Computed values

When a surface Zr atom (bonded to 6 O, and to N of the adsorbate; 1.6 Å below the adsorbate-free surface's top heavy atom) beside intact adsorbed N2H4 on hydroxylated m-ZrO$_2$($\bar{1}$11) at a bridging OH coverage of 4.5 nm⁻² (θ = 0.75 nm⁻²) is calculated with r²SCAN ΔSCF on r²SCAN+rVV10 geometries (remark: its lab check passed, but had no case like this; less sure for a transition metal in a compound), the E$_B$(Zr 3d5/2) − E$_B$(substrate Zr 3d5/2) is -0.27 eV, the Zr 3d5/2 CLS in the initial-state approximation, relative to the substrate peak is -0.38 eV and the final-state contribution to the Zr 3d5/2 core-level shift relative to the substrate peak is 0.11 eV. When a Zr atom (bonded to 4 N, and to N of the surface) of intact adsorbed Zr(NMe2)4 on NH$_2$/H-terminated Si(100)-(2×1) (one of each per dimer, all NH$_2$ on the same side of the dimer row) (θ = 0.85 nm⁻²) is calculated with r²SCAN ΔSCF on r²SCAN+rVV10 geometries (remark: not checked against measurements; less sure for a transition metal in a compound), the ΔE$_B$(Zr 3d5/2) vs. Zr bonded to 4 N in the free Zr(NMe2)4 molecule is -0.98 eV, the initial-state part of the Zr 3d5/2 shift (relative to Zr bonded to 4 N in gaseous Zr(NMe2)4) is 0.07 eV and the final-state (screening) part of the Zr 3d5/2 shift (relative to Zr bonded to 4 N in gaseous Zr(NMe2)4) is -1.05 eV.